| Compound | Space group | System | Functional | Remark | Result |
|---|---|---|---|---|---|
| IrTaSi | Pnma, no. 62 | Mo(Ta), 1 in every 8 substituted | GGA-PBEsol | - | density of states within about 0.4 eV of the Fermi level 0.376 states/eV per atom |
| ordered InP0.5As0.5(100) surface | Pca2_1, no. 29 | 7.3 Å thick film | GAM | - | ionization potential 5.20 eV |
| BiNiO4(110) surface | I4_1md, no. 109 | 7.1 Å thick film | GGA-PBEsol | doubtful | surface energy 0.67 J/m2 |
| AlZnSc2 | P4/mmm, no. 123 | Y(Sc), with 6.25% yttrium | GGA-PBEsol | - | density of states within about 0.4 eV of the Fermi level 0.633 states/eV per atom |
| Al11NbTi4 | P4mm, no. 99 | Hf(Nb), 1 in every 4 substituted | SevenNet-0 (machine-learned potential) | - | substitution energy 0.20 eV |
| dititanium carbide | Fd-3m, no. 227 | Ba(Ti), with 3.12% barium | r²SCAN | - | density of states within about 0.4 eV of the Fermi level 0.526 states/eV per atom |
| La6Rh2CoAu | R3 | Ir substituting for Rh (next to 1 Au and 6 La), 1 in 8 | r2SCAN+SOC | doubtful: it includes the strain energy of another functional's geometry | substitution energy -0.10 eV |
| CsH2N | P21/m | (010) surface, 10.4 Å film | HSE | - | distance between the film's outermost nuclei 10.39 Å; shortest distance between two atoms 1.022 Å |